tetragonal Ba₂YAuO₄ in P4/mmm
functional: DFT-r2SCAN
magnetic moment per atom: 0.00 μ_B/atom

hexagonal GdThSi₄ in P6/mmm
functional: DFT-r2SCAN
maximum local magnetic moment: 7.05 Bohr magnetons
spontaneous magnetization: 0.00 T
absolute spin polarisation at the Fermi level: 0.0 %
min(E_non-FM) − EFM: -5 meV per magnetic atom

orthorhombic Li₃SbS₄ in Pmn2₁
functional: DFT-r2SCAN
B0: 31 GPa

YCo4In in F-43m
functional: DFT-r2SCAN
theoretical density: 8.20 g cm⁻³
energy relative to competing phases: 111 meV/atom
atomization energy per atom: 4.34 eV per atom
N(EF): 1.15 per eV per atom

tetragonal LaAcCr₂O₆ in P4₂/mnm
functional: r²SCAN+rVV10
E_f: -3.24 eV per atom

alpha-B₂O₃
functional: r²SCAN0
magnetic moment per atom: 0.00 μ_B/atom

monoclinic Li₂NiTcO₄ in P2/c
functional: r²SCAN+U
theoretical density: 5.28 g cm⁻³

tetragonal AgF₂ in P4₁2₁2
functional: DFT-r2SCAN
theoretical density: 5.76 g cm⁻³
atomization energy per atom: 2.85 eV per atom
measured: AgF2 (orthorhombic, Pbca): density = 5.942 g/cm³

monoclinic BaPbAu₄S₄ in C2
functional: DFT-PBEsol
thermal pressure coefficient at room temperature (PBEsol): 1.05 MPa/K

tetragonal RbFeZnAs₂ in I4̄m2
functional: r²SCAN+rVV10
calculated minimum direct energy gap: 0.51 eV

monoclinic Na₃Tm₅Ag₂Te₁₀ in C2/m
functional: HSEsol
remark: 4f levels left out
calculated Eg: 1.59 eV

triclinic KNaO in P1̄
functional: a learned potential, which relaxed it where DFT didn't
MLFF-relaxed volume: 18.28 A^3/atom
ML-potential formation energy at its own relaxed geometry: -1.269 eV per atom
MLIP hull distance at the MLIP-optimized geometry: 42 meV/atom